{"compound": "Tl6VI8 (thallium vanadium iodide)", "space_group": "I4/mmm", "method": "r2SCAN+U+rVV10", "volume [Å³/atom]": 39}
{"compound": "CrAsO3 (chromic arsenite)", "space_group": "R-3", "method": "r2SCAN+rVV10", "volume [Å³/atom]": 13}
{"compound": "NiMnF6 (nickel manganese fluoride)", "space_group": "R-3", "method": "r2SCAN+U+rVV10", "volume [Å³/atom]": 11}
{"compound": "BaAgGe3", "space_group": "I4mm", "method": "DFT (r2SCAN)", "volume [Å³/atom]": 23}